Within r²SCAN molecular dynamics, the As knock-on in ordered In0.5Ga0.5As (CuAu-ordered zinc blende structure, bonded to 2 Ga and 2 In, 144-atom cell at 0 K, kicked along [1 -0.15 -0.7], 42° from pointing at a bonded neighbour, on a line that passes 1.1 Å from the As atom 4.2 Å ahead) (remark: not checked against measurements) is found to have a threshold displacement energy for any permanent damage of 15.0 eV and a displacement threshold energy Ed for creating a Frenkel pair of any atom of 15.0 eV.
Within r²SCAN molecular dynamics, the O knock-on in IGZO (layered Ga/Zn-ordered structure (b < a < c), PKA bonded to 3 In and 1 Zn, 182-atom supercell at 0 K, recoil about 3° off [-100], 30° from aiming at a bonded neighbour, passing 1.1 Å from the In atom 1.9 Å ahead) (remark: this method missed its lab check in oxides; may be off, as a trajectory didn't conserve energy well; the damage is inferred, as a replacement chain ran right across the periodic cell; may depend on the k-points and the cell's size) is found to have a threshold displacement energy for any permanent damage of 16.4 eV and a displacement threshold energy Ed for creating a Frenkel pair of any atom of 16.4 eV.
A recoiling O atom in Si2N2O (sinoite structure, axes c < b < a, bonded to 2 Si, 200-atom cell at 0 K, kicked about 3° off [100], 18° from pointing at a bonded neighbour, on a line that passes 0.5 Å from the Si atom 1.6 Å ahead) was studied in r²SCAN molecular dynamics (remark: this method missed its lab check in oxides), where its threshold displacement energy for any permanent damage equals 34.2 eV and its displacement threshold energy Ed for creating a Frenkel pair of any atom equals 34.2 eV.
Within r²SCAN molecular dynamics, a recoiling W atom in WS2 (2H polytype, bonded to 6 S, 150-atom cell at 0 K, at r2SCAN+rVV10's lattice, kicked along [-1 0.5 0.5 0.29], 24° from pointing at a bonded neighbour, on a line that passes 1.0 Å from the S atom 2.2 Å ahead) (remark: not checked against measurements) is found to have a threshold displacement energy for any permanent damage of 19.7 eV and a displacement threshold energy Ed for creating a Frenkel pair of any atom of 19.7 eV.